Calculated properties

Crystal & Space group & Method & Static dielectric constant & measured \\
\hline
Ga$_4$CdP$_4$S & No. 160 & r2SCAN & 11.1 & - \\
Sr$_5$N$_2$Se$_2$ & No. 12 & r²SCAN and r²SCAN+rVV10 & 16.1 & - \\
poitevinite (CuSO$_4$·H$_2$O) & - & r²SCAN and HSE06 & 6.0 & static permittivity = 7 \\
VFeSbO$_6$ & No. 102 & r²SCAN+U and HSE06 & 34.5 & - \\
SnZnMgF$_6$ & No. 149 & r2SCAN & 20.5 & - \\
PbAlO(BO3) & Pnma & r2SCAN & 11.9 & - \\
Ba2CaCuGa2F14 & C2/c & r²SCAN and HSE06 & 9.1 & - \\
GaCoF$_5$ & No. 15 & r²SCAN+U and HSE06 & 11.3 & - \\
Ho₃CuGeS₇ & P6₃, #173 & r2SCAN & 15.0 & - \\
CoLi$_2$GeS$_4$ & No. 7 & r²SCAN and HSE06 & 6.9 & - \\
gamma-selenious anhydride & - & r²SCAN and r²SCAN+rVV10 & 10.2 & - \\
VNbSr$_2$O$_6$ & No. 87 & r²SCAN+U and HSE06 & 29.3 & - \\
Nb$_2$AgBa$_3$O$_9$ & No. 12 & r²SCAN and HSE06 & 66.1 & - \\
IrTi$_3$Sr$_4$O$_{12}$ & No. 83 & r²SCAN+U and HSE06 & 79.6 & - \\
Sm$_3$Sb$_5$O$_{12}$ & No. 217 & r2SCAN & 18.9 & - \\
Rb$_2$Co(SO$_4$)$_2$·6H$_2$O & No. 14 & r²SCAN+U and HSE06 & 5.0 & - \\
GdNaCl$_4$ & No. 2 & r²SCAN+rVV10 and HSE06 & 7.4 & - \\
defect chalcopyrite Al$_2$CdTe$_4$ & No. 82 & r²SCAN and r²SCAN+rVV10 & 9.6 & - \\
V$_2$O$_3$F & No. 63 & r²SCAN+U and HSE06 & 12.1 & - \\
Ca$_2$Ge$_7$O$_{16}$ & No. 117 & r2SCAN & 9.5 & - \\
Ho$_3$SbO$_3$ & No. 12 & r2SCAN & 24.4 & - \\
dipotassium magnesium dicarbonate & No. 166 & r2SCAN & 6.3 & - \\
Na$_2$Cu$_2$P$_2$O$_7$F$_2$ & No. 15 & PBEsol+U & 7.9 & - \\
MgY$_6$Si$_2$S$_{14}$ & No. 143 & r2SCAN & 15.8 & - \\
Tl2PbCu(NO2)6 & Fmmm & r²SCAN and HSE06 & 15.5 & - \\
SnZn$_2$GeN$_4$ & No. 82 & r2SCAN & 11.3 & - \\
Dy2O2(CN2) & P-3m1 & r2SCAN & 10.8 & - \\
kesterite ZnAg$_2$SiSe$_4$ & - & r2SCAN & 9.8 & - \\
GaBe$_2$CuS$_4$ & No. 121 & r2SCAN & 8.4 & - \\
ScYLa$_2$S$_6$ & No. 14 & r2SCAN & 20.5 & - \\
chalcopyrite copper aluminium ditelluride & - & r²SCAN and r²SCAN+rVV10 & 10.1 & - \\
Ag2ScInO4 & P-3m1 & r2SCAN & 10.5 & - \\